First-principles data

AsSBr (P21/m), sheet, 3 layers by HSE06+D3 → conduction band minimum below the vacuum level 4.62 eV
TiS2 (P63mc), 2D form, 3-layer by rVV10 (remark: doubtful: the smearing may have much effect on the result) → conduction band minimum below the vacuum level 5.91 eV
Sc4TiO4Se4 (C2/m), (100) face, 19.7 Å thick by HSE12s (remark: doubtful) → conduction band minimum below the vacuum level 3.78 eV
Si5CGe4 (Cm), (010) face, 3.7 Å thick by N12-SX (remark: doubtful: this k-mesh is coarse for a metal) → conduction band minimum below the vacuum level 4.10 eV
Pb6S5Te (C2/m), (100) face, 10.4 Å thick by HSE → conduction band minimum below the vacuum level 3.05 eV
SnTeS4 (C2/m), sheet, 5 layers by HSE06+D3 (remark: doubtful: the cell may not be fully relaxed) → conduction band minimum below the vacuum level 4.91 eV
Rb2SiH5F (I4mm), (100) face, 11.4 Å thick by DFT-LDA → conduction band minimum below the vacuum level 2.06 eV
Ga5As4Sb (I-4), (100) surface, 18.2 Å film by sX-LDA → conduction band minimum below the vacuum level 3.74 eV
α-OsP4, (010) face, 14.0 Å thick by MVS → conduction band minimum below the vacuum level 5.02 eV
alpha-BaCu2S2, (001) face, 20.4 Å thick by GGA-PBEsol → conduction band minimum below the vacuum level 1.96 eV
BeCu2I4 (I-42m), (101) face, 21.0 Å thick by SG4 → conduction band minimum below the vacuum level 2.85 eV
ZrSnSe4 (P21/m), 2D form, 2-layer by HSE12s → conduction band minimum below the vacuum level 5.17 eV